[r2SCAN] Ta solute at the bcc Mo Σ5 (001) twist grain boundary, areal solute density 1/0.99 nm⁻² (remark: not checked against measurements): surface binding energy of the solute relative to a substitutional site in bulk Mo, negative for binding, at the most stable site on either fracture surface = 0.11 eV